First-principles data

## cubic calcium fluoride [#225], fluorite-type structure, in shear on (001) along [110], other stresses relaxed
DFT-r2SCAN results
separation of the calcium–fluorine neighbours most extended by the load when sheared to 17.5% strain: 2.542 Å